Simulation summary

Calculations on neutral oxygen at an interstitial site in Al₆ZnPd [Pmmm, #47] (relative to the pure elements, supercell of 32 atoms) with DFT (PBE) yield a formation energy of -3.2 eV. With DFT (r2SCAN), we obtain for the (11-20) surface of wurtzite GaAs [P63mc] (4.0 Å film) an electron affinity of 3.7 eV. Experimentally, GaAs (F-43m) has an electron affinity of 4.07 eV (300 K). Calculations on the (001) facet of AgMg₂ [I4/mmm, #139] (5.0 Å thin film) with DFT (PBEsol) yield a calculated band gap of 0.0 eV. With DFT (PBE), we obtain for the (010) facet of NiPtGe₂ [P2₁/m, #11] (7.2 Å thin film) a work function of 4.6 eV. Calculations on a neutral carbon-site vacancy in Zr₂CN [Pmmm, #47] (+3% biaxial strain in the (100) plane (cubic {110}), 32-atom supercell, referenced to the pure elements) with r2SCAN+SOC (remark: doubtful: it includes the strain energy of another functional's geometry) yield a formation energy of 1.5 eV. Calculations on B2 RuZr with DFT (PBE) yield a calculated band gap of 0.0 eV. Calculations on Co₆ZrSi₅Ge [P6mm, #183] with DFT (LDA) yield an energy of mixing from ZrCo6Ge6 and ZrCo6Si6 in the P6/mmm structure of -8.599 meV/atom. With SCAN, we obtain for NbTaY₂O₈ [P2, #3] (remark: doubtful: it includes the strain energy of another functional's geometry) a formation energy of -3.5 eV/atom. With DFT (r2SCAN), we obtain for ZrRbCsCl₆ [F-43m, #216] a formation energy of -2.3 eV/atom. With PET-MAD-S 1.6+D3(BJ) (machine-learned potential), we obtain for a 2D slab of Mo₂S₃Se [C2/m, #12] (thickness 1 layer) a cleavage energy of 0.4 J/m2. Calculations on NiCoBa₂O₅ [P4/mmm, #123] with TPSS yield a calculated band gap of 0.0 eV. Calculations on the (11-20) surface of ferroelectric LiTaO3 [R3c] (10.4 Å film) with HSE06@PBE yield an ionization energy of 7.9 eV. Calculations on the (010) surface of RuCoNi [P21/m] (5.1 Å film) with PET-OMat-S (machine-learned potential) yield a surface energy of 2.5 J/m2. Calculations on a zinc-on-copper substitution in CuAgS [Cmcm, #63] (substitution level 1/8) with DFT (PBE) yield a substitution energy of 0.4 eV. Calculations on the (11-20) facet of SnGe₃ [P3m1, #156] (6.3 Å layer with hydrogen surface passivation) with DFT (PBE) yield an electron affinity of 3.3 eV. With PET-OMat-S (machine-learned potential), we obtain for VNbC [P3m1, #156] an elastic constant C44 of 55.69 GPa, a Poisson's ratio (Hill average) of 0.338, a longitudinal speed of sound in a polycrystal of 6.711 km/s, a transverse speed of sound in a polycrystal of 3.322 km/s and an elastic Debye temperature of 476.8 K. With PBE0@PBE, we obtain for the (101) facet of PtS [P4₂/mmc, #131] (12.2 Å thin film) an ionization energy of 6.7 eV. With DFT (PBEsol), we obtain for L12 Ag₃Au a density of states within about 0.2 eV of the Fermi level of 0.261 states/eV per atom. Calculations on the (100) facet of W₂NbCN₂ [C2, #5] (12.1 Å thin film) with DFT (PBEsol) yield a surface energy of 3.4 J/m2. With DFT (r2SCAN), we obtain for ZnNaSb [P4/nmm, #129] (remark: doubtful) a density of states within about 0.4 eV of the Fermi level of 0.074 states/eV per atom. With DFT (PBE), we obtain for the (010) facet of orthorhombic TaLaO₄ (7.5 Å thin film) a surface energy of 0.6 J/m2. Calculations on cubic NbC with DFT (LDA) yield a density of states within about 0.4 eV of the Fermi level of 0.347 states/eV per atom. With DFT (PBE), we obtain for the (001) facet of InYN₂ [I4₁/amd, #141] (4.6 Å thin film) (remark: doubtful: it includes the strain energy of another functional's geometry) a surface energy of 0.8 J/m2. With DFT (r2SCAN), we obtain for Pt₂SSe₂Te [Cm, #8] a density of states within about 0.4 eV of the Fermi level of 0.230 states/eV per atom.